Formula; Symmetry; Method; Enthalpy of formation [eV per atom]
Ba3Sr2In2; #166; DFT (r2SCAN); -0.37
Rb2Pa2UTe6; C2/m; r²SCAN+rVV10; -1.14
Cs2LiAu3F12; #148; DFT (r2SCAN); -1.95
Cs2AuICl6; #139; r²SCAN+rVV10; -1.21
Sc2MnZnC; P4/mmm; DFT (r2SCAN); -0.49
Tb2FeGa8; #123; DFT (r2SCAN); -0.45
NaTl3(SeO3)2; P-3m1; DFT (r2SCAN); -1.06
La5Pt2Sb; I4/mcm; DFT (r2SCAN); -1.05
Na2PdIn2O6; #12; DFT (r2SCAN); -1.50
ScTiBe2Si2; #164; DFT (r2SCAN); -0.58
HgIn2SnI4; #12; r²SCAN+rVV10; -0.43
Zr2In; #12; DFT (r2SCAN); -0.30